Simulation summary

| crystal | space group | system | functional | remark | result |
|---|---|---|---|---|---|
| Zn2ZrF8(0 0 1) | C2/m, #12 | 4.3 Å film | WC | - | ionization energy 8.15 eV |
| Zr3Ni2Si4 | C2/m, #12 | neutral point defect V_Si (4-fold site), 27-atom cell, from the pure elements | r2SCAN | - | formation energy 3.20 eV |
| ScRuNiSi2 | I-4m2, #119 | neutral point defect V_Ru, 25-atom cell, from the pure elements | HSE06 | doubtful: it includes the strain energy of another functional's geometry | formation energy 2.12 eV |
| MgRh3In2(10-10) | P-3m1, #164 | 3.9 Å film | HSE06 | doubtful: it includes the strain energy of another functional's geometry | surface energy 1.88 J/m² |
| Nb2PtGa3(10-10) | P6_3/mmc, #194 | 13.4 Å film | r2SCAN+rVV10+SOC | - | density of states within about 0.2 eV of the Fermi level 0.508 states/eV per atom |
| VSbO5 | C2/c, #15 | neutral point defect Vac_V, 28-atom cell, from the pure elements | N12 | doubtful: it includes the strain energy of another functional's geometry | formation energy 12.69 eV |
| Ti4MoIr5(1 1 0) | P4/mmm, #123 | 8.1 Å film | HSE06 | doubtful: it includes the strain energy of another functional's geometry | surface energy 2.64 J/m² |
| Al3B2P4As | Cm, #8 | point defect In_Al (next to 1 As and 3 P), 1 in 21 | LDA | doubtful: it includes the strain energy of another functional's geometry | substitution energy 1.01 eV |